Simulation summary

Task: estimate the HISS result for orthorhombic HfZr2AlN (Cmcm, no. 63).
Answer: volume 17.0 Å³ per atom

Task: estimate the SevenNet-l3i5+D3(BJ) (machine-learned potential) result for tetragonal Ca2CuSb (I4/mmm, no. 139).
Answer: volume 24.5 Å³ per atom